{"formula": "titanium niobium nitride (Ti₃NbN₄)", "sg": "P4/mmm", "case": "(110) facet, 6.5-Å-thick slab", "xc": "MACE-MPA-0 (machine-learned potential)", "surface energy γ [J/m^2]": 1.19}
{"formula": "niobium cobalt silicide (Nb₄CoSi)", "sg": "P4/mcc", "case": "(101) facet, 3.9-Å-thick slab", "xc": "r2SCAN meta-GGA", "remark": "doubtful: it includes the strain energy of another functional's geometry", "surface energy γ [J/m^2]": 2.45}
{"formula": "ordered W₀.₅Mo₀.₅Si₂", "sg": "C2/m", "case": "(100) facet, 15.7-Å-thick slab", "xc": "GGA-PBEsol", "remark": "doubtful: it includes the strain energy of another functional's geometry", "surface energy γ [J/m^2]": 2.71}
{"formula": "α-Sc", "case": "(0001) facet, 12.7-Å-thick slab", "xc": "GGA-PBE", "remark": "doubtful: it includes the strain energy of another functional's geometry", "surface energy γ [J/m^2]": 1.30}
{"formula": "SnMgSTe", "sg": "R3m", "case": "(112̄0) facet, 6.1-Å-thick slab", "xc": "r2SCAN meta-GGA", "remark": "doubtful: it includes the strain energy of another functional's geometry", "surface energy γ [J/m^2]": 0.25}
{"formula": "WZ InAs", "case": "(101̄0) facet, 7.5-Å-thick slab", "observed": "InAs (F-43m): surface energy 0.43 J/m² (single crystal, (110) face, indentation)", "xc": "RPBE", "remark": "doubtful: it includes the strain energy of another functional's geometry", "surface energy γ [J/m^2]": 0.29}
{"formula": "CaCN₂", "sg": "R3̄m", "case": "(112̄0) facet, 3.7-Å-thick slab", "xc": "SevenNet-0 (machine-learned potential)", "surface energy γ [J/m^2]": 0.47}
{"formula": "ZrTiNb2N4", "sg": "C2/m", "case": "(010) surface, 7.8 Å film", "xc": "rev-vdW-DF2", "remark": "doubtful: it includes the strain energy of another functional's geometry", "surface energy γ [J/m^2]": 2.88}
{"formula": "Al₆As₅P", "sg": "Cm", "case": "(010) facet, 6.0-Å-thick slab", "xc": "PBE+D3(BJ)", "remark": "doubtful: it includes the strain energy of another functional's geometry", "surface energy γ [J/m^2]": 1.03}
{"formula": "L10 CuNi", "case": "(110) facet, 8.7-Å-thick slab", "xc": "GGA-PBE", "remark": "doubtful: it includes the strain energy of another functional's geometry", "surface energy γ [J/m^2]": 1.90}
{"formula": "Ta₃WMo₂ intermetallic", "sg": "Amm2", "case": "(010) facet, 4.8-Å-thick slab", "xc": "GGA-PBEsol", "surface energy γ [J/m^2]": 3.44}
{"formula": "Co₂PtAl intermetallic", "sg": "I4/mmm", "case": "(100) facet, 3.6-Å-thick slab", "xc": "EAM (force field)", "surface energy γ [J/m^2]": 1.99}
{"formula": "MgCd2Te3", "sg": "P3m1", "case": "(11-20) surface, 7.0 Å film", "xc": "GGA-PBE", "surface energy γ [J/m^2]": 0.26}
{"formula": "titanium iridium oxide (TiIrO₄)", "sg": "Cmmm", "case": "(010) facet, 9.7-Å-thick slab", "xc": "GGA-PBEsol", "surface energy γ [J/m^2]": 1.01}
{"formula": "Sn₂Pb₃SeTe₄", "sg": "I4mm", "case": "(100) facet, 6.7-Å-thick slab", "xc": "GGA-PBEsol", "surface energy γ [J/m^2]": 0.44}
{"formula": "wurtzite InN", "sg": "P63mc", "case": "(11-20) surface, 5.3 Å film", "xc": "SevenNet-0 (machine-learned potential)", "surface energy γ [J/m^2]": 1.21}
{"formula": "LiGe2N3", "sg": "Cmc21", "case": "(110) surface, 14.3 Å film", "xc": "r²SCAN+SOC", "remark": "doubtful: it includes the strain energy of another functional's geometry", "surface energy γ [J/m^2]": 1.52}
{"formula": "ordered Mg₀.₅Zn₀.₅O", "sg": "R3̄m", "case": "(112̄0) facet, 4.5-Å-thick slab", "xc": "MACE-MPA-0 (machine-learned potential)", "surface energy γ [J/m^2]": 1.79}
{"formula": "CoPt₂Ni intermetallic", "sg": "Pmmm", "case": "(110) facet, 6.4-Å-thick slab", "xc": "MACE-MPA-0 (machine-learned potential)", "surface energy γ [J/m^2]": 1.74}
{"formula": "Pt₃Au₂Cu intermetallic", "sg": "C2/m", "case": "(100) facet, 12.9-Å-thick slab", "xc": "GGA-PBE", "surface energy γ [J/m^2]": 1.46}
{"formula": "zinc-blende CdTe", "sg": "F-43m", "case": "(110) surface, 7.0 Å film", "xc": "GGA-PBE", "surface energy γ [J/m^2]": 0.22}
{"formula": "titanium tungsten carbide (TiWC)", "sg": "P3m1", "case": "(112̄0) facet, 4.5-Å-thick slab", "xc": "GGA-PBE", "remark": "doubtful: it includes the strain energy of another functional's geometry", "surface energy γ [J/m^2]": 3.24}
{"formula": "hafnium nitride (HfN)", "sg": "P6₃/mmc", "case": "(101̄0) facet, 8.1-Å-thick slab", "xc": "PET-OMat-S (machine-learned potential)", "surface energy γ [J/m^2]": 1.53}
{"formula": "zirconium titanium nitride (ZrTi₂N₃)", "sg": "I4/mmm", "case": "(110) facet, 8.8-Å-thick slab", "xc": "RPBE", "remark": "doubtful: it includes the strain energy of another functional's geometry", "surface energy γ [J/m^2]": 1.00}